Calculated properties

PET-OMat-S (machine-learned potential) run on Si2CGe (space group R3m), +4.5% biaxial strain in the (0001) plane, other dimensions held finished: energy relative to the unstrained structure = 43.04 meV per atom, average in-plane stress (tensile positive) = 8.708 GPa
PBEsol run on K2HF (space group P4/mmm), ε_biax = +1% in the (110) plane finished: mh* (harmonic average over directions) = 1.199 m0, energy relative to the unstrained structure = 0.655 meV per atom, average in-plane stress (tensile positive) = 0.504 GPa
PET-OMat-S (machine-learned potential) run on LaPt2GeSi (space group Pmm2), ε_biax = +1.5% in the (100) plane finished: V/N = 19.4 A^3/atom
PBE run on MgAl2CGe (space group P3m1), uniaxial ε_[0001] = +2.4%, ε⊥ = 0 finished: density of states within about 0.2 eV of the Fermi energy = 0.220 states/eV per atom, energy relative to the unstrained structure = 2.960 meV per atom, uniaxial stress (tension positive) = 2.458 GPa
rev-vdW-DF2 run on WMo3Se2Te6 (space group P-6m2), shear strain of +2.25% between the [11-20] and [1-100] directions finished: average nearest-neighbor distance = 2.666 angstrom, shortest center-to-vertex distance in the Se coordination polyhedron = 2.562 angstrom, largest Se–ligand distance in the first coordination shell = 2.579 angstrom
SevenNet-0 (machine-learned potential) run on LiNbS2 (space group P-6m2) finished: Hill-averaged shear modulus GH = 18.56 GPa, modulus of elasticity (Hill average) = 50.67 GPa, maximum phonon frequency at Γ (simulation cell) = 376.8 cm^-1, relative energy vs. P63/mmc ordering = 290.6 meV per atom, Poisson's ratio νH in the Hill approximation = 0.365, speed of sound (longitudinal, polycrystalline) = 4.535 km s⁻¹
WC run on niobium iron antimonide (space group F-43m) finished: Hill-averaged shear modulus GH = 83.53 GPa, modulus of elasticity (Hill average) = 217.3 GPa, second-order elastic constant C11 = 337.1 GPa, second-order elastic constant C12 = 104.1 GPa, second-order elastic constant C44 = 66.67 GPa
PBE+U run on KNiInF6 (space group Imma) finished: V/N = 17.4 A^3/atom